Calculated properties

formula & case & functional & remark & result \\
\hline
polar orthorhombic (Pca21) ZrO2 with Ba on 3.12% of the cation sites and Mo on 3.12% of the cation sites & stress-free, one quasi-random Zr30BaMoO64 cell, uniform polarization reversal with oxygen crossing the cation planes, through Pbcm & HSE06 on r²SCAN+rVV10 geometries & - & calculated Eg (at the transition state) 2.92 eV \\
Pca2₁ Hf0.5Zr0.5O2 with 12.5% Ce on the cation sites & lattice-matched to the polar phase's (111) plane under 0% biaxial strain, own minimum-energy orientation, cation disorder from a single Hf14Zr14Ce4O64 SQS & r²SCAN+rVV10 & not checked against measurements & calculated Eg (counting any defect levels) 2.29 eV \\
polar o-HfO2 with 6.25% of the cations replaced by Gd and 1.56% of the O sites left vacant as compensation & (001) film with εxx = εyy = -1% in the film plane, one Hf30Gd2O63 SQS supercell, homogeneous reversal, former spacer layers carrying the polarization afterwards and former polar layers acting as spacers & HSE06 on r²SCAN+rVV10 geometries & 4f levels left out & calculated Eg (at the transition state) 5.30 eV \\
polar orthorhombic (Pca21) HfO2 with Al on 6.25% of the cation sites and H on 3.12% of the anion sites & no applied stress, one SQS realization with cell contents Hf30Al2O62H2 & HSE06 on r²SCAN+rVV10 geometries & not checked against measurements & calculated Eg (counting any defect levels) 5.83 eV \\